Calculated properties

Formula, Case, Theory, Hirshfeld atomic charge of Ni [e], Hirshfeld charge on the C3H5 (allyl) ligand [e], Hirshfeld charge on the hexafluoroacetylacetonato ligand [e]
gaseous Ni(allyl)(hfac), name: (allyl)(hexafluoroacetylacetonato)nickel, ωB97X-D3(BJ), 0.17, 0.12, -0.29